First-principles data

GGA-PBE run on alpha-Ta5Si3 (I4/mcm), +1% biaxial strain in the (001) plane, other dimensions held finished: DOS near EF (about ±0.4 eV) = 0.360 states/eV per atom
r²SCAN run on Ti₈CN₇ (Cmmm, orthorhombic), biaxial ε∥ = +1%, (001) plane finished: DOS near EF (about ±0.4 eV) = 0.393 states/eV per atom, E_strain = 3.700 meV/atom, ⟨σ∥⟩ (tension positive) = 6.409 GPa
PW91 run on NiPtAg₂Cu₄ (P4/mmm, tetragonal) finished: DOS near EF (about ±0.4 eV) = 0.407 states/eV per atom
GGA-PBEsol run on V₂H (I4₁/amd, tetragonal), (001) biaxial strain, ε∥ = -3%, ε⊥ = 0 finished: DOS near EF (about ±0.4 eV) = 0.649 states/eV per atom, ⟨σ∥⟩ (tension positive) = -17.52 GPa
GGA-PBEsol run on ordered Hf₀.₇₅Ti₀.₂₅N (P2₁/m, monoclinic), biaxial ε∥ = -2.4%, (100) plane finished: DOS near EF (about ±0.4 eV) = 0.318 states/eV per atom, E_strain = 22.98 meV/atom, ⟨σ∥⟩ (tension positive) = -14.27 GPa
GGA-PBE run on Ti₃B₂Si (P6₃/mmc, hexagonal), biaxial ε∥ = -0.8%, (0001) plane finished: DOS near EF (about ±0.4 eV) = 0.568 states/eV per atom, E_strain = 1.609 meV/atom, ⟨σ∥⟩ (tension positive) = -1.904 GPa
GGA-PBEsol run on Mn3Ni6InGa2 (P-3m1), -2.4% biaxial strain in the (0001) plane finished: DOS near EF (about ±0.4 eV) = 0.669 states/eV per atom, DOS spin polarization near EF = -25.65 %, largest on-site spin moment = 3.364 μB
GGA-PBE run on MnFePtNi₉ (P3m1, trigonal) finished: DOS near EF (about ±0.4 eV) = 1.123 states/eV per atom, DOS spin polarization near EF = -43.11 %, largest on-site spin moment = 3.422 μB
DFT-LDA run on Ge₃As₄ (P6₃/m, hexagonal) finished: DOS near EF (about ±0.4 eV) = 0.281 states/eV per atom
revTPSS run on ordered Bi₂Ga₀.₅Al₀.₅Sb₃ (Pm, monoclinic) finished: DOS near EF (about ±0.4 eV) = 0.310 states/eV per atom
vdW-DF2 run on PtAs (P6₃/mmc, hexagonal) finished: DOS near EF (about ±0.4 eV) = 0.602 states/eV per atom, largest normal-mode wavenumber at the simulation cell's Brillouin-zone center = 176.8 cm^-1
GGA-PBEsol run on La₅Pb₃ (P6₃/mcm, hexagonal) finished: DOS near EF (about ±0.4 eV) = 1.093 states/eV per atom
r²SCAN run on Sc₄Mn₇Al (P3̄m1, trigonal), uniaxial strain ∥ [112̄0]: -1% finished: DOS near EF (about ±0.4 eV) = 1.019 states/eV per atom, E_strain = 0.697 meV/atom, stress along the uniaxial loading direction (positive for tension) = -1.537 GPa
GGA-PBE run on Ga₅AlN₃Sb₃ (Pm, monoclinic), biaxial ε∥ = +1%, (010) plane (remark: doubtful) finished: DOS near EF (about ±0.4 eV) = 0.141 states/eV per atom
DFT-LDA run on InLiO (P4/mmm, tetragonal) finished: DOS near EF (about ±0.4 eV) = 0.159 states/eV per atom
GGA-PBE run on CaHfCo₅Ni₅ (Cmm2, orthorhombic) finished: DOS near EF (about ±0.4 eV) = 1.222 states/eV per atom, DOS spin polarization near EF = -50.51 %, largest on-site spin moment = 1.451 μB